Task: estimate the r²SCAN result for a Fe-on-Si substitution in silica (space group I-42d, no. 122) (12.5% Fe-doped).
Answer: cell length a 5.021 angstrom, cell length c 7.150 angstrom, avg. dopant–NN distance (4 neighbors) 1.763 angstrom and ΔV/V (per-atom volumes) 0.740 %

Task: estimate the r²SCAN result for Ti2C (space group Fd-3m).
Answer: cell length a 8.621 angstrom
Measurements on it find a = 8.6 Å (ordered carbon vacancies, 33 at.% C).